Computed values

compound, symmetry, case, theory, result, experimental value
IrV7, I4/mmm, -, MACE-MPA-0 (machine-learned potential), single-crystal elastic constant C44 57.89 GPa; Poisson's ratio (Voigt–Reuss–Hill average) 0.355; longitudinal wave speed c_L in a polycrystal 5.969 km/s; polycrystalline transverse sound velocity 2.829 km/s; θ_D^el 398.1 K, -
ZrHg2Sb, I-4m2, -, DFT-HSE06, atomic volume 22.2 A^3/atom, -
GaInPAs, Pmm2, (001)-plane biaxial strain: +0.8%, DFT-r2SCAN, m_h* (harmonic average over directions) 0.132 m_e; elastic strain energy 0.949 meV atom⁻¹; average in-plane stress (tensile positive) 0.821 GPa, -
ZnCu2SiTe4, Fmm2, -, LAK, calculated bandgap 0.64 eV, "ZnCu2SiTe4 (stannite, I-42m): band gap 1.47 eV (300 K, direct)"